{"compound": "Au2NiIn", "space_group": "I-4m2", "method": "WC", "density of states within about 0.2 eV of the Fermi level [states/eV per atom]": 0.498, "mean Fermi velocity [10⁵ m/s]": 6.570}
{"compound": "FeSi", "space_group": "Pm-3m", "system": "+1% biaxial strain in the (001) plane", "method": "r²SCAN", "density of states within about 0.2 eV of the Fermi level [states/eV per atom]": 0.269, "energy relative to the unstrained cell [meV/atom]": 3.576, "mean in-plane stress, positive in tension [GPa]": 5.505}